DFT results

Q: What does r²SCAN+rVV10 give for an MFM capacitor at V = 0 (film: Pca21 HfO$_2$ (001), both electrodes: TiN (111) with Ti termination) (8 cation planes thick, rock-salt TiN strained to fit the film, abrupt single-domain model, polarization counted from cubic fluorite, with 1/2 O removed and 1/2 F added for each outermost cation at its top interface, polarized away from the top interface, planes counted from the interface that the polarization points away from) (remark: not checked against measurements)?
A: The layer-resolved out-of-plane cation–anion polar shift (cation layer 2) is 0.27 Å, the layer-resolved out-of-plane cation–anion polar shift (cation layer 3) is 0.28 Å, the layer-resolved out-of-plane cation–anion polar shift (cation layer 4) is 0.28 Å, the layer-resolved out-of-plane cation–anion polar shift (cation layer 5) is 0.29 Å, the layer-resolved out-of-plane cation–anion polar shift (cation layer 6) is 0.29 Å and the layer-resolved out-of-plane cation–anion polar shift (cation layer 7) is 0.29 Å.

Task: estimate the r²SCAN molecular dynamics result for the Mo knock-on in MoS$_2$ (2H, struck atom bonded to 6 S, 150-atom supercell, T = 0 K, r2SCAN+rVV10 lattice, kick direction near 3° off [10$\bar{1}$0], 65° from pointing at a bonded neighbour, straight-line path 1.4 Å from the Mo atom 2.8 Å in front).
Answer: maximum PKA displacement at a recoil energy of 6.91 eV 0.89 Å, maximum PKA displacement at a recoil energy of 11.9 eV 1.68 Å, maximum PKA displacement at a recoil energy of 14.3 eV 1.77 Å, maximum PKA displacement at a recoil energy of 17.2 eV 1.89 Å, maximum PKA displacement at a recoil energy of 20.6 eV 2.02 Å and maximum PKA displacement at a recoil energy of 24.8 eV 2.19 Å

Task: estimate the HSE06 result for a boron self-interstitial in c-BN (μ$_{tot}$(q = +2) = 1 μB, μ$_{tot}$(q = +1) = 0 μB) (remark: one charge is never the lowest (negative U); one vibration describes it poorly; such barriers missed their lab check, and real ones can be far lower).
Answer: classical hole-capture energy barrier from the crossing of the configuration-coordinate curves, initial charge +1 0.00 eV

Task: estimate the r²SCAN+rVV10 result for a Si atom (in SiH2; bonded to 2 H, and to F and Si of the surface) of reacted Si2H6 (split into H4Si (with no bond to the surface) and FH2Si (with F from the slab, on Si)) on Si(100)-(2×1), with one F on each dimer atom (coverage 0.85 per nm²) (remark: other products may be lower).
Answer: interatomic distance between bonded Si and H atoms 1.48 Å, adsorbate–surface Si–F bond length 1.61 Å, Si–Si bond length to the surface 2.35 Å and height relative to the topmost heavy atom of the surface before adsorption 0.6 Å

Q: What does r2SCAN give for vacancy-mediated migration of sodium in Nb$_4$N$_3$ (space group #139) (substituting for Nb, as a complex with a vacant Nb site)?
A: The net atomic charge of Na from Bader analysis, lowest-energy state is 0.80 e, the magnetic moment of Na in the lowest-energy state is 0 Bohr magnetons, the relaxation volume Ω$_{rel}$ of the lowest-energy state is -2.3 Å^3 and the d$_{min}$(Na-N) in the lowest-energy configuration is 2.25 Å.

Q: What does r²SCAN on HSE06 geometries give for nitrogen at the carbon position neighboring chlorine at the carbon position in 4H-SiC (4H polytype, charge -1, spin 1/2, on the hexagonal site of C and the hexagonal site of C, about C1 symmetry, nucleus: Si with 4 C at 1.88 to 1.89 Å, 2.68 Å from the atom with the most spin) (remark: rough, as it's sensitive to the k-mesh; the isotropic part lacks core polarization)?
A: The isotropic hyperfine constant a(²⁹Si) is -27.7 MHz and the silicon-29 dipolar hyperfine coupling constant (A∥ − A$_{iso}$)/2 is -1.25 MHz.

Task: estimate the LAK on r²SCAN+rVV10 geometries result for γ-InSe (R3m) with As on 6.25% of the Se sites (1.1×10²¹ cm⁻³) (bulk layered crystal, periodic array of neutral dopants, site beside 3 In (in its layer's lower half, along z), at the undoped r2SCAN+rVV10 lattice, site symmetry 3m, no spin-orbit coupling) (remark: not checked against measurements; another form is close in energy, and other methods may prefer it).
Answer: ε$_v$ − ε$_F$ for the undoped host with a jellium background at matched hole concentration 0.461 eV

Task: estimate the r²SCAN+rVV10 result for the band of the antisymmetric N-C stretch of CH3 bonded to N (mixed with the rock of CH3 bonded to N; the lower in wavenumber of 2 such; one mode per cell) at the reacting site after the step SiMe2(NMe2)2 → SiMe2(NMe2)* + NMe2* on clean monoclinic HfO$_2$($\bar{1}$11) surface (simulation cell of 1.3 nm²) (remark: not checked against measurements; the product may have lower forms).
Answer: IR intensity per cell with the field normal to the surface 0.0 km/mol

Q: What does RPBE//rev-vdW-DF2 give for the loss of one N atom from adsorbed N$_2$O to the Ir(111) surface, leaving NO* and N*, at a chlorine precoverage of 7.8 atoms per nm² (A = 1.03 nm²) (remark: the search may have missed a lower arrangement of the layer; an earlier saddle may be higher; it binds differently on the clean surface)?
A: The transition-state energy relative to that on the clean surface, both referenced to the gas phase is 1.17 eV.

Task: estimate the r²SCAN+rVV10 result for the band of the Ga-O stretch of OH bonded to Ga (the higher in wavenumber of 2 such; one mode per cell) at the reacting site before the step O-H* + HfCl4 → O-HfCl3* + HCl on a-InGaZnO$_4$ with 6.9 surface OH sites per nm² (simulation cell of 1.2 nm²) (remark: such values missed their lab check in r2SCAN+rVV10; one small patch, and a learned potential made the glass).
Answer: harmonic vibrational frequency 683 cm⁻¹ and ω$_{harm}$ (D in place of H) 668 cm⁻¹

Task: estimate the r2SCAN result for an O atom (bonded to 1 In and 3 Zn; 2.58 Å from the defect) at interstitial H (charge +1; as a hydroxyl; nearest metals Zn at 2.4 Å, Zn at 2.5 Å, In at 2.5 Å, Ga at 2.7 Å and In at 2.7 Å) in amorphous In-Ga-Zn oxide (In:Ga:Zn = 2:1:3) (remark: such values missed their lab check; a learned potential made the glass; includes a lasting rearrangement of the glass).
Answer: ¹⁷O quadrupole coupling C_Q (eQV_zz/h) 2.27 MHz and electric field gradient asymmetry parameter 0.71

Q: What does transition-state theory with Eckart tunneling on PBE0-D3(BJ)//ωB97X-D3(BJ) give for the gas-phase ligand exchange TaCp(CO)4 + AlCl3 → TaCl(CO)4 + AlCpCl2 (remark: not checked against measurements)?
A: The base-10 logarithm of the limiting high-pressure rate constant k$_∞$ in cm³ molecule⁻¹ s⁻¹ at 100 °C is -27.8, the base-10 logarithm of the limiting high-pressure rate constant k$_∞$ in cm³ molecule⁻¹ s⁻¹ at 200 °C is -23.7, the base-10 logarithm of the limiting high-pressure rate constant k$_∞$ in cm³ molecule⁻¹ s⁻¹ at 300 °C is -21.5 and the base-10 logarithm of the limiting high-pressure rate constant k$_∞$ in cm³ molecule⁻¹ s⁻¹ at 400 °C is -20.5.

Task: estimate the r²SCAN with HSE06 band edges result for tungsten at the zirconium position in HfZrO$_4$ (space group #65) (best-case growth conditions for incorporation, μ_W = 0 eV and μ_Zr = -4.94 eV with the elemental standard states as zero) (remark: the host itself is unstable; the chemical potentials are unsure; the defect may not keep this charge in a larger cell; not checked against measurements).
Answer: defect formation energy at the valence band maximum (q = -4) 21.00 eV

Task: estimate the HSE06 result for a nitrogen vacancy neighboring germanium at the aluminum position in 2H-AlN (μ$_{tot}$(q = +1) = 1 μB, μ$_{tot}$(q = 0) = 0 μB).
Answer: mass-weighted displacement ΔQ between charge states +1 and 0 1.68 amu^½ Å and largest shift in atomic position between the relaxed +1 and 0 charge states 0.14 Å

Q: What does HSE06 give for technetium at the magnesium position in periclase (MgO) (charge +3, spin 1, about D4h symmetry, nucleus: O with 6 Mg at 2.08 to 2.14 Å, 3.6 Å from the atom with the most spin, mean of 8 alike)?
A: The ¹⁷O Fermi contact term is -0.24 MHz, the ¹⁷O anisotropic hfi parameter (A∥ − a)/2 is 0.20 MHz, the C$_Q$(¹⁷O) is -0.17 MHz, the asymmetry parameter η is 0.23 and the site spin magnetisation (Voronoi-cell integration) is 0.000 electrons.

Task: estimate the harmonic transition-state theory on optB88-vdW//rev-vdW-DF2 result for the Al(CH$_3$CH(CH$_2$)CH$_3$)2(EtCp)* → Al(CH$_3$CH(CH$_2$)CH$_3$)2* + (EtCp)* step on Al-terminated Ni$_2$Al$_3$(10$\bar{1}$1) (remark: the same calculation in rev-vdW-DF2 missed its lab check on barriers).
Answer: log10 of the reverse rate coefficient in s⁻¹ per surface site at 300 °C, for unit coverages of the reacting species 5.2 and log10 of the reaction probability per gas-surface collision at 300 °C 0.0

Task: estimate the transition-state theory on HSE06-D3(BJ)//r²SCAN+rVV10 result for the reaction Sn-O-H* + TiCl4 → Sn-O-TiCl3* + HCl (next cycle's ligand exchange; following O-H* + SnCl4 → O-SnCl3* + HCl and then O-SnCl3* + H2O → O-SnCl2(OH)* + HCl and then O-SnCl2(OH)* + H2O → O-SnCl(OH)2* + HCl and then O-SnCl(OH)2* + H2O → O-Sn(OH)3* + HCl; the grafted Sn is bonded to one O and one OH of the surface) on α-cristobalite SiO$_2$(101) surface with 4.9 single silanol groups/nm² (simulation cell of area 1.63 nm²) (remark: r2SCAN+rVV10 missed its lab check on barriers; a lower path may exist; the products lie above the transition state; the starting surface has a lower form).
Answer: log10 of the pseudo-first-order rate constant (s⁻¹) for reaction of a free site with the gas at 1 Torr and 400 °C 4.5, log10 k for the surface reaction of the adsorbed reactant (k in s⁻¹, 100 °C) 6.2, log10 k for the surface reaction of the adsorbed reactant (k in s⁻¹, 200 °C) 7.7, log10 k for the surface reaction of the adsorbed reactant (k in s⁻¹, 300 °C) 8.6 and log10 k for the surface reaction of the adsorbed reactant (k in s⁻¹, 400 °C) 9.2

Q: What does ωB97M-V//r²SCAN+rVV10 give for the ligand transfer F* + B(CH3)3 → CH3* + BF(CH3)2, which hands CH3 to a top Al atom (originally bonded to 2 O and 2 F) on amorphous Al2O3 with 7.2 F per nm² (1.11 nm² cell) (remark: not checked against measurements; one patch of a glass that a learned potential made; the surface is metastable, as it has a lower form)?
A: The E$_{ads}$ before reaction (negative = bound) is -0.50 eV, the ΔE$_r$ from isolated reactants to desorbed products is 0.21 eV, the reaction energy from the separated reactants to the adsorbed products, before desorption is -0.03 eV and the product desorption energy is 0.24 eV.

Q: What does HSE06 give for an interstitial hydrogen atom neighboring beryllium at the gallium position in cubic GaSb (most stable configuration of each charge state) (remark: not checked against measurements)?
A: The Ω$_{rel}$ at q = 0 is -2.1 Å^3, the rate of change of formation energy with (001) in-plane biaxial tensile strain at charge 0 is 8 meV/%, the strain sensitivity of the defect formation energy under [110] uniaxial tensile stress, signed minimum over orientations (q = 0) is -4 meV/% and the rate of change of the formation energy with uniaxial-stress tensile strain along [110], q = 0, highest value over orientations is 12 meV/%.

Q: What does HSE06 give for a Si vacancy with added 2 H near the interface of HfO2/SiO2 on Si0.75Ge0.25(001) strained to Si (3.1 Å into Si$_{0.75}$Ge$_{0.25}$ from interface 1 (top (001) face of Si$_{0.75}$Ge$_{0.25}$, in contact with SiO$_2$)) (remark: one site in one model; not checked against measurements)?
A: The binding energy of 2 H relative to free atoms (positive = bound), in charge state 0 before and after is 6.42 eV and the E$_b$ relative to 2 isolated H atoms (E$_b$ > 0 if bound), E$_F$ at the valence band maximum of Si$_{0.75}$Ge$_{0.25}$ is 6.42 eV.

Q: What does rev-vdW-DF2 give for the reaction Zr(C2H4)Br3* → ZrBr3* + C2H4* on Al-terminated D023-ZrAl3(110)?
A: The Zr–C distance in the transition state, breaking bond is 4.54 Å, the modulus of the imaginary harmonic frequency of the transition structure on a rigid slab is 19 cm⁻¹ and the zero-point vibrational energy correction to the forward reaction barrier is 0.00 eV.

Q: What does HSE06 on r²SCAN geometries give for an In atom (neighbours O at 2.09, 2.10, 2.11, 2.17 and 2.48 Å; H at 1.87 Å; nearest metal Zn at 3.21 Å; 1.87 Å from the defect) at an O vacancy holding two H (charge 0; as two H on metals; the missing O was bonded to 3 In and 1 Zn; nearest metals In at 2.0 Å, In at 2.1 Å, In at 2.4 Å, Zn at 2.7 Å and In at 3.3 Å) in amorphous oxide of In and Zn in the atomic ratio 2:1 (remark: such values missed their lab check, which had only other elements; a learned potential made the glass)?
A: The indium-115 quadrupolar coupling C_Q is 221 MHz and the electric field gradient asymmetry parameter is 0.62.

Q: What does harmonic transition-state theory on RPBE//rev-vdW-DF2 give for the reaction Al(CH3CH(CH2)CH3)(Me-amd)* → Al(Me-amd)* + CH3CH(CH2)CH3* on Al-terminated NiAl(100) (Me-amd: N,N'-dimethylacetamidinate)?
A: The lg(k$_{fwd}$/s⁻¹) at 200 °C is -4.4, the lg(k$_{fwd}$/s⁻¹) at 300 °C is -1.3, the lg(k$_{fwd}$/s⁻¹) at 400 °C is 0.9 and the log10 of the reverse rate coefficient in s⁻¹ per surface site at 300 °C, for unit coverages of the reacting species is -0.6.

Q: What does r²SCAN on r²SCAN+rVV10 geometries give for 2H-WSe$_2$ (space group P63/mmc) with Ti replacing 4.17% of the W atoms (6.7×10²⁰ cm⁻³) (layered bulk, periodic dopants (q = 0), undoped r2SCAN+rVV10 cell, w/o SOC) (remark: not checked against measurements)?
A: The rigid-band E$_V$ − E$_F$ of the undoped host at the same hole density is 0.391 eV and the density of states at the Fermi energy for a rigid-band model of the pristine host with equal hole density is 8.7e+21 per eV per cm³.